Simulation summary

| crystal | symmetry | theory | result |
|---|---|---|---|
| niobium selenide (NbSe) | P2_1/m | r²SCAN+rVV10 | mass per unit volume 7.08 g/cm³; ΔE vs. competing phases 65 meV/atom; cohesive energy 5.58 eV/atom; electronic DOS g(EF) 0.41 per eV per atom |
| Cu2RuO5 | P21/c | r²SCAN | mass per unit volume 6.30 g/cm³; ΔE vs. competing phases 47 meV/atom; cohesive energy 4.35 eV/atom; electronic DOS g(EF) 0.49 per eV per atom |
| copper manganese iron oxide (CuMnFeO4) | P4_122 | r²SCAN | mass per unit volume 5.33 g/cm³; ΔE vs. competing phases 24 meV/atom; cohesive energy 4.87 eV/atom |
| ZnB4Sb3 | P1 | r²SCAN+rVV10 | mass per unit volume 5.22 g/cm³; ΔE vs. competing phases 70 meV/atom; cohesive energy 4.36 eV/atom; electronic DOS g(EF) 0.05 per eV per atom |
| hafnium tin tungsten selenide (HfSnWSe6) | P2_1/m | r²SCAN+rVV10 | mass per unit volume 7.26 g/cm³; ΔE vs. competing phases 113 meV/atom; cohesive energy 4.62 eV/atom; electronic DOS g(EF) 0.20 per eV per atom |
| intermetallic CoZn | P-6m2 | r²SCAN | mass per unit volume 8.55 g/cm³; cohesive energy 3.06 eV/atom; electronic DOS g(EF) 0.586 per eV per atom |
| Ti3O4(SO4)2 | Cccm | r²SCAN+U+rVV10 | mass per unit volume 3.33 g/cm³ |
| terbium zirconium vanadium oxide (TbZrVO6) | P4/nmm | r²SCAN | mass per unit volume 5.66 g/cm³; ΔE vs. competing phases 239 meV/atom |
| AcCo2Ni3 | Pmma | r²SCAN | mass per unit volume 9.56 g/cm³; ΔE vs. competing phases 119 meV/atom; cohesive energy 4.50 eV/atom; electronic DOS g(EF) 0.60 per eV per atom |
| gold zirconium oxide (Au4ZrO4) | P1 | r²SCAN | mass per unit volume 12.12 g/cm³; ΔE vs. competing phases 62 meV/atom; electronic DOS g(EF) 0.13 per eV per atom |
| Sn2GeAs4 | P-42m | r²SCAN+rVV10 | mass per unit volume 5.54 g/cm³; ΔE vs. competing phases 41 meV/atom; cohesive energy 3.36 eV/atom |
| Mn4AsPo3 | P-6m2 | r²SCAN | mass per unit volume 7.89 g/cm³; ΔE vs. competing phases 86 meV/atom; cohesive energy 3.03 eV/atom; electronic DOS g(EF) 0.37 per eV per atom |